DFT results

[DFT (PBE)] zinc-blende ZnSe, (110) surface, 11.9 Å thin film (remark: doubtful: it includes the strain energy of another functional's geometry): γ_surf = 0.31 J m⁻²; vs measured: surface energy = 0.6 J/m² ((110) face, fracture energy, fracture experiments)
[PET-OMAD-S (machine-learned potential)] Zn2PdPt (#63), (001) surface, 4.0 Å thin film: γ_surf = 1.59 J m⁻²
[PET-OMat-S (machine-learned potential)] NiAgSrAs2 (#119), (100) surface, 6.4 Å thin film: γ_surf = 0.65 J m⁻²
[DFT (PBEsol)] In2Ni3Sb2 (#12), (001) surface, 14.9 Å thin film: γ_surf = 0.78 J m⁻²
[DFT-LDA] Bi2Sn2Ni3 (#12), (110) surface, 7.7 Å thin film (remark: doubtful: it includes the strain energy of another functional's geometry): γ_surf = 1.15 J m⁻²
[LDA (VWN)] alpha-zirconium monosilicide, (001) surface, 10.6 Å thin film (remark: doubtful: it includes the strain energy of another functional's geometry): γ_surf = 2.63 J m⁻²
[SCAN] chalcopyrite LiInTe2 (I-42d), (110) surface, 11.5 Å film (remark: doubtful: it includes the strain energy of another functional's geometry): γ_surf = 0.34 J m⁻²
[PBEsol+D3(BJ)] CuAu (#187), (11-20) surface, 7.1 Å thin film (remark: doubtful: it includes the strain energy of another functional's geometry): γ_surf = 2.34 J m⁻²
[PET-MAD-S 1.6+D3(BJ) (machine-learned potential)] zinc-blende HgSe (F-43m), (110) surface, 4.3 Å film: γ_surf = 0.28 J m⁻²
[SevenNet-l3i5 (machine-learned potential)] iron platinum (FePt) (#166), (11-20) surface, 5.4 Å thin film: γ_surf = 2.05 J m⁻²
[DFT (PBEsol)] KO4Br (I41/a), (001) surface, 6.5 Å film: γ_surf = 0.11 J m⁻²
[DFT (PBEsol)] TaMnSi4 (C2/m), (100) surface, 7.8 Å film (remark: doubtful: it includes the strain energy of another functional's geometry): γ_surf = 1.80 J m⁻²
[DFT (PBE)] GeS2 (P3221), (10-11) surface, 8.0 Å film: γ_surf = 0.42 J m⁻²
[DFT-LDA] As2STe2 (Cm), (010) surface, 3.9 Å film (remark: doubtful: it includes the strain energy of another functional's geometry): γ_surf = 0.21 J m⁻²
[RPBE] tantala (Ta2O5) (#65), (010) surface, 6.6 Å thin film: γ_surf = 0.52 J m⁻²
[DFT (PBE)] rhombohedral antimony, (0001) surface, 7.3 Å thin film (remark: doubtful: it includes the strain energy of another functional's geometry): γ_surf = 0.17 J m⁻²